First-principles data

Q: What does BEEF-vdW give for a neutral C-on-N antisite in NiCN2 in Cmcm (32-atom cell, from the pure elements) (remark: doubtful: it includes the strain energy of another functional's geometry)?
A: The E$_{form}$ is 1.5 eV.

Q: What does r2SCAN give for a neutral Cr-on-vanadium antisite defect (next to 4 Cr, 1 Mn and 9 V) in V$_{4}$CrMn in P4/mmm (24-site supercell, all Δμ = 0 relative to the elemental phases)?
A: The E$_{form}$ is 0.2 eV.

Task: estimate the r2SCAN result for a neutral Li interstitial defect in Cs$_{2}$ZrBr$_{5}$I in I4mm (36-site supercell, all Δμ = 0 relative to the elemental phases).
Answer: E$_{form}$ -0.7 eV

Q: What does r2SCAN give for the neutral Na vacancy in sodium permanganate in P2$_{1}$/c (24-site supercell, all Δμ = 0 relative to the elemental phases)?
A: The E$_{form}$ is 5.9 eV.

Task: estimate the vdW-DF-cx result for the neutral Ge vacancy in magnesium orthogermanate in Fddd (28-site supercell, all Δμ = 0 relative to the elemental phases) (remark: doubtful: it includes the strain energy of another functional's geometry).
Answer: E$_{form}$ 10.2 eV

Task: estimate the PBEsol result for the neutral Ga vacancy (site 3 of 6) in Ga$_{6}$AlSb$_{7}$ in P1 (28-site supercell, all Δμ = 0 relative to the elemental phases).
Answer: E$_{form}$ 2.0 eV

Q: What does OFR2 give for a neutral Au vacancy in Au2Sn3 in P63/mmc (40-atom cell, Sn-rich) (remark: doubtful: it includes the strain energy of another functional's geometry)?
A: The E$_{form}$ is 0.6 eV.

Task: estimate the TM result for a neutral As-on-Al antisite (next to 2 As and 2 Sb) in InAl3As3Sb in C2 (48-atom cell, from the pure elements) (remark: doubtful: it includes the strain energy of another functional's geometry).
Answer: E$_{form}$ 1.8 eV

Task: estimate the r2SCAN result for the neutral Al vacancy in Ti$_{3}$AlN$_{2}$ in P6$_{3}$/mmc (48-site supercell, all Δμ = 0 relative to the elemental phases).
Answer: E$_{form}$ 3.5 eV

Q: What does HSE06 give for a neutral Hf vacancy in ScHf2Pt9 in P4/mmm (24-atom cell, from the pure elements) (remark: doubtful: it includes the strain energy of another functional's geometry)?
A: The E$_{form}$ is 6.3 eV.

Q: What does PET-OMat-S (machine-learned potential) give for a neutral Y-on-Al antisite defect in YZn$_{2}$Al$_{2}$ in I4/mmm (25-site supercell, all Δμ = 0 relative to the elemental phases)?
A: The E$_{form}$ is 1.8 eV.

Task: estimate the HSE06 result for the neutral Cr vacancy in Tl$_{2}$Cr$_{2}$PbO$_{8}$ in R$\bar{3}$m (26-site supercell, all Δμ = 0 relative to the elemental phases) (remark: doubtful: it includes the strain energy of another functional's geometry).
Answer: E$_{form}$ 9.6 eV

Q: What does PBEsol give for the neutral Sc vacancy (site 3 of 5) in ordered Sc$_{0.875}$Al$_{0.125}$N in P2/m (32-site supercell, all Δμ = 0 relative to the elemental phases) (remark: doubtful)?
A: The E$_{form}$ is 9.8 eV.

Task: estimate the PBEsol result for the neutral Te vacancy (site 5 of 7) in CdZn$_{6}$Te$_{7}$ in R3m (42-site supercell, all Δμ = 0 relative to the elemental phases).
Answer: E$_{form}$ 3.0 eV

Task: estimate the BEEF-vdW result for a neutral Ca vacancy in Ca2AgZn4Ge3 in P-4m2 (30-atom cell, from the pure elements) (remark: doubtful: it includes the strain energy of another functional's geometry).
Answer: E$_{form}$ 2.4 eV

Q: What does HSE06 give for a neutral As interstitial in ordered CoAs$_{0.25}$Sb$_{0.75}$ in Pmm2 (32-site supercell, all Δμ = 0 relative to the elemental phases) (remark: doubtful: it includes the strain energy of another functional's geometry)?
A: The E$_{form}$ is 3.1 eV.

Q: What does BEEF-vdW give for a neutral C interstitial defect in CaCu$_{12}$ in C2/m (26-atom simulation cell, Ca-rich chemical potentials) (remark: doubtful: it includes the strain energy of another functional's geometry)?
A: The E$_{form}$ is 2.4 eV.

Task: estimate the PET-OMat-S (machine-learned potential) result for a neutral As-on-Fe antisite defect in SrFeRhAs$_{2}$ in I$\bar{4}$m2 (25-site supercell, all Δμ = 0 relative to the elemental phases).
Answer: E$_{form}$ 1.3 eV

Task: estimate the PET-OMat-S (machine-learned potential) result for a neutral Al-on-Sb antisite defect in Zr$_{4}$AlC$_{2}$Sb in P$\bar{6}$m2 (32-site supercell, all Δμ = 0 relative to the elemental phases).
Answer: E$_{form}$ 0.0 eV

Q: What does r²SCAN+D3(BJ) give for a neutral I-on-Cl antisite in NbSe2ICl in P-1 (30-atom cell, from the pure elements)?
A: The E$_{form}$ is 1.0 eV.

Task: estimate the SevenNet-l3i5 (machine-learned potential) result for the neutral C vacancy (site 1 of 3) in ordered Ta$_{0.6}$Nb$_{0.4}$C in Immm (50-site supercell, all Δμ = 0 relative to the elemental phases).
Answer: E$_{form}$ 0.3 eV

Q: What does vdW-DF3-opt2 give for a neutral Bi-on-Li antisite defect (site 2 of 2) in Li$_{2}$AgBiCl$_{6}$ in R3 (30-site supercell, all Δμ = 0 relative to the elemental phases) (remark: doubtful: it includes the strain energy of another functional's geometry)?
A: The E$_{form}$ is 3.5 eV.

Task: estimate the HSE06 result for the neutral Rh vacancy (site 1 of 3) in Y$_{4}$Rh$_{3}$Pt in P4/mmm (32-site supercell, all Δμ = 0 relative to the elemental phases) (remark: doubtful: it includes the strain energy of another functional's geometry).
Answer: E$_{form}$ 2.1 eV

Task: estimate the r²SCAN+SOC result for a neutral H interstitial defect in Rh$_{3}$Ge$_{2}$ in P$\bar{3}$m1 (30-atom simulation cell, Ge-rich chemical potentials) (remark: doubtful: it includes the strain energy of another functional's geometry).
Answer: E$_{form}$ 0.5 eV